Calculated properties

| Compound | System | Theory | Remark | Result |
|---|---|---|---|---|
| Y-doped zinc-blende Al$_{0.83}$Sc$_{0.17}$N (8.33% of cations replaced) | 0 GPa, Al$_{36}$Sc$_8$Y$_4$N$_{48}$ quasirandom supercell, single configuration | r2SCAN+rVV10 | - | average volume per cation 23.08 Å^3 |
| 6.25 cat.% Y-doped tetragonal (P42/nmc) HfO$_2$ with charge-compensating vacancies on 1.56% of the oxygen sites and the dopants filling consecutive cation planes perpendicular to the c axis of the polar phase | σ = 0, Hf$_{30}$Y$_2$O$_{63}$ supercell | r²SCAN | the same calculation in r2SCAN+rVV10 missed its lab check; the tetragonal cell is distorted, and is tetragonal only on average; the cell is held, and may deform if free | mean static dielectric constant at fixed strain 53.9; lowest principal static dielectric constant at constant strain 20.3; intermediate principal value of the clamped static dielectric tensor 36.0; largest eigenvalue of the static dielectric tensor at fixed strain 105.3 |
| N$_2$* ⟶ 2 N* on TaSi$_2$(10$\bar{1}$2) with Si termination | - | harmonic transition-state theory on RPBE//rev-vdW-DF2 | - | 200 °C forward rate constant, log10(k/s⁻¹) -1.8; 300 °C forward rate constant, log10(k/s⁻¹) 0.5; 400 °C forward rate constant, log10(k/s⁻¹) 2.2; log10 of the probability of reaction per surface impingement from the gas at 300 °C -15.5 |
| CH2CCH adsorbed on Ir(111) | - | rev-vdW-DF2 | this method missed its lab check | formation energy w.r.t. CH$_4$(g) + H$_2$(g) 2.39 eV |
| an isolated pair of neutral S and Ta atoms | lowest electronic state found, head-on collision, by centre-of-mass energy | scalar-relativistic Hartree-Fock | not checked against measurements | closest-approach distance at 1000 eV 0.578 Å; closest-approach distance at 3000 eV 0.4085 Å |
| a-In-Zn-O (cation ratio In:Zn = 1:1) | Zn atom (bonded to 4 O and 1 H; to 4 O without the defect; 2.01 Å from the defect) at interstitial H (charge -1; as H on metal; nearest metals Zn at 1.8 Å, In at 1.9 Å, Zn at 2.0 Å, Zn at 3.0 Å and In at 3.1 Å) | r²SCAN | such values missed their lab check; a learned potential made the glass; it may ionize in a larger cell; usually not the lowest form at this charge | ⁶⁷Zn quadrupolar coupling constant C_Q -7.8 MHz; EFG asymmetry parameter η 0.81 |
| the gas-phase ion-pair formation e⁻ + PH2(NEt2) → PH(NEt2)⁺ + H⁻ + e⁻ | - | ωB97M-V//ωB97X-D3(BJ) | not checked against measurements | E$_{th}$ (thermochemical, 0 K) 8.79 eV |
| Mo((CH3)3CN)(N(CH3)2) adsorbed on Mo(111) | - | r2SCAN+rVV10//rev-vdW-DF2 | the same calculation in rev-vdW-DF2 missed its lab check | ΔE$_f$ [Mo(s), CH$_4$(g), NH$_3$(g), H$_2$(g) reference] 1.73 eV |
| polar orthorhombic (Pca21) HfO2 with Sc on 9.38% of the cation sites and P on 9.38% of the cation sites | stress-free, one quasi-random Hf26Sc3P3O64 cell, single domain, axis 1 the long one and 3 along the polarization as counted from fluorite | HSE06 | not checked against measurements; functionals disagree widely | 33 component of the piezoelectric stress tensor e -0.52 C/m² |
| aqueous cleavage of the Si-O bond of Si(OSi(OH)3)2(OH)-OSi(OH)3 (a cluster model of SiO2) by OH⁻ | 1 M etchant, 3 more waters treated explicitly, associative channel, distinct from the lowest-lying path found | ωB97M-V/SMD//B3LYP-D4 | this method missed its lab check | Gibbs free energy of activation ΔG‡ at 25 °C for the greatest climb from the reactants or any previously reached minimum 72.3 kJ/mol |
| the gas-phase dissociative ionization e⁻ + AlPhCl → AlCl⁺ + Ph + 2 e⁻ | - | B2GP-PLYP-D3(BJ)//ωB97X-D3(BJ) | not checked against measurements | E$_{th}$ (thermochemical, 0 K) 11.12 eV |
| single Rh adatom on the Ta(110) surface | - | r2SCAN+rVV10 | this method missed its lab check on metal adatoms | E$_{ads}$ (vs. isolated atom, negative = bound) -6.775 eV |